CuPt (P4mm) by PET-OMat-S (machine-learned potential) => energy of formation -0.1 eV per atom
Bi2Ge3S6 (R3m) by HSE06 (remark: doubtful: it includes the strain energy of another functional's geometry) => energy of formation -0.2 eV per atom
CuMo2Ti (F-43m) by PBEsol => energy of formation 0.1 eV per atom
PtRh2Ru (I-4m2) by WC (remark: doubtful: it includes the strain energy of another functional's geometry) => energy of formation 0.0 eV per atom
KRhTe2 (R-3m) by r2SCAN => energy of formation -0.7 eV per atom
C2LaRu (Cmcm) by WC (remark: doubtful: it includes the strain energy of another functional's geometry) => energy of formation -0.2 eV per atom
Bi2Sn3Sb6 (R3m) by LDA (remark: doubtful: it includes the strain energy of another functional's geometry) => energy of formation 0.0 eV per atom
Ag5La (F-43m) by SCAN (remark: doubtful: it includes the strain energy of another functional's geometry) => energy of formation -0.2 eV per atom
AsGe4Sb3Sr2 (Cm) by PET-OMAD-S (machine-learned potential) => energy of formation -0.3 eV per atom
ZnGeS3 (R-3) by r2SCAN => energy of formation -0.5 eV per atom
AuRbS2 (P4/mbm) by SevenNet-l3i5 (machine-learned potential) => energy of formation -0.6 eV per atom
LiCuInAlTe3S (P1) by vdW-DF2 => energy of formation -0.7 eV per atom
HfMoP4Ta2 (Pmm2) by rMS-RPBEl (remark: doubtful: it includes the strain energy of another functional's geometry) => energy of formation -0.9 eV per atom
BiHgLiMg (F-43m) by HSE06 => energy of formation -0.4 eV per atom
AsCZr2 (P63/mmc) by HSE06 => energy of formation -1.2 eV per atom
AlCuIrTi (F-43m) by PBEsol => energy of formation -0.6 eV per atom
Ca4SbCl5 (Immm) by rMS-RPBEl => energy of formation -2.0 eV per atom
Ir2PdGe3 (P4/mmm) by r2SCAN+SOC => energy of formation 0.0 eV per atom
AlMo2NaO8 (P-3m1) by HSE06 => energy of formation -2.2 eV per atom
AuNiPdSn2 (P3m1) by RPA@r2SCAN => energy of formation -0.3 eV per atom
LaZr3Al8 (P3m1) by HSE06 => energy of formation -0.5 eV per atom
Co6In2CN (Fm-3m) by r2SCAN+rVV10 => energy of formation 0.0 eV per atom
SrLuAuS3 (Cmcm) by r2SCAN+D4 (remark: doubtful: it includes the strain energy of another functional's geometry) => energy of formation -1.8 eV per atom
Au3BiSe4 (I-42m) by SevenNet-0 (machine-learned potential) (remark: doubtful: it relaxed to a cell whose proportions differ from the given one's by over 8%) => energy of formation -0.1 eV per atom
AlH6KLiNa (F-43m) by PBEsol => energy of formation -0.3 eV per atom
SnTi2Te6 (P-31m) by r2SCAN+rVV10 => energy of formation -0.6 eV per atom
LaLuS2 (P4/mmm) by PBEsol => energy of formation -2.0 eV per atom
CGeNbZr (P-6m2) by PBEsol => energy of formation -0.8 eV per atom
HfLiNi (I4mm) by PBEsol => energy of formation -0.1 eV per atom
Ca3Cl3P (Cmmm) by r2SCAN+SOC => energy of formation -2.3 eV per atom
Ba2ClInO3 (P4/nmm) by SCAN+rVV10 => energy of formation -2.7 eV per atom
Cu2SiSe3 (Imm2) by HSE06 => energy of formation -0.4 eV per atom